{"formula": "CsCuBr2", "sg": "#129", "xc": "HSE12s", "calculated band gap [eV]": 3.13}
{"formula": "MgLaAgGa2", "sg": "#119", "xc": "r²SCAN-L", "calculated band gap [eV]": 0.00}
{"formula": "orthorhombic Sb2S3", "case": "+0.75% shear strain between [001] and [010]", "xc": "HSE06+D3", "calculated band gap [eV]": 1.86, "expt.": "unstrained Sb2S3 (antimonite, Pnma): band gap = 1.7 eV"}
{"formula": "Cs3Tl2GaO6", "sg": "#12", "case": "-0.75% biaxial strain in the (010) plane", "xc": "HLE16", "calculated band gap [eV]": 1.83}
{"formula": "CdLaAu2Zn2", "sg": "P-3m1", "case": "+0.75% uniaxial strain along [11-20]", "xc": "DFT-HSE06", "calculated band gap [eV]": 0.00}
{"formula": "Sn3Se4", "sg": "#14", "xc": "DFT-HSE06", "calculated band gap [eV]": 0.00}
{"formula": "LiNaBi2S4", "sg": "P2/m", "xc": "DFT-HSE06", "calculated band gap [eV]": 2.13}
{"formula": "MoCr5AlGa", "sg": "#25", "case": "-2.4% biaxial strain in the (001) plane", "xc": "DFT-PBEsol", "calculated band gap [eV]": 0.00}